orthorhombic strontium molybdate(IV), [100]–[001] shear strain: +2.25%; HSE06 (remark: doubtful); density of electronic states g(E) within roughly 0.2 eV on either side of the Fermi level 0.344 states/eV per atom; E_strained − E_unstrained 2.090 meV atom⁻¹; shearing stress 2.551 GPa